{"formula": "Mn4Pd4BiSb3", "sg": "P-43m", "xc": "PET-OMat-S (machine-learned potential)", "volume per atom [Å³/atom]": 20}
{"formula": "Al3Ga3InP4Sb3", "sg": "#8", "case": "+1.5% biaxial strain in the (001) plane", "xc": "SevenNet-0+D3(BJ) (machine-learned potential)", "volume per atom [Å³/atom]": 24}
{"formula": "Mo4AlC2As", "sg": "P-6m2", "xc": "DFT-r2SCAN", "density [g/cc]": 7.918, "mean nearest-neighbor separation [Å]": 2.273, "cell parameter a [Å]": 3.102, "c-axis lattice parameter [Å]": 12.83, "mean Mo-site bond distance (CN = 3) [Å]": 2.122}
{"formula": "AlGaN2", "sg": "#129", "case": "+1.6% biaxial strain in the (001) plane, other dimensions held", "xc": "DFT-HSE06", "calculated energy band gap [eV]": 3.1}
{"formula": "Be3Hg3S4Se2", "sg": "#156", "xc": "vdW-DF3-opt2", "formation enthalpy [eV/atom]": -0.5}
{"formula": "As4Ga3In3Sb2", "sg": "#8", "xc": "DFT-PBEsol", "volume per atom [Å³/atom]": 27}
{"formula": "AlIn7P8", "sg": "#160", "xc": "PET-MAD-S 1.6+D3(BJ) (machine-learned potential)", "Hill-averaged shear modulus GH [GPa]": 31.35, "Hill-averaged Young's modulus [GPa]": 81.61, "elastic constant C11 [GPa]": 117.5, "elastic constant C12 [GPa]": 47.60, "elastic constant C13 [GPa]": 39.51, "elastic constant C33 [GPa]": 128.4}
{"formula": "AgCuZnGeS4", "sg": "I-4", "xc": "DFT-r2SCAN", "remark": "without LO-TO splitting", "highest Γ-point phonon frequency [cm-1]": 366}
{"formula": "Si7C", "sg": "Pmm2", "case": "-2.4% uniaxial strain along [100]", "xc": "DFT-HSE06", "calculated energy band gap [eV]": 0.0}
{"formula": "germanium monophosphide", "sg": "#12", "xc": "r²SCAN+D3(BJ)", "volume per atom [Å³/atom]": 22}
{"formula": "CdN3O6Tl", "sg": "#146", "xc": "B3PW91", "calculated lowest direct band-gap energy E_dir [eV]": 4.154}
{"formula": "alpha-titanium", "case": "+1% uniaxial strain along [0001]", "experiment": "unstrained Ti (P63/mmc): resistivity = 42 μΩ cm (bulk)", "xc": "DFT-r2SCAN", "electrical resistivity at 300 K [uOhm cm]": 45}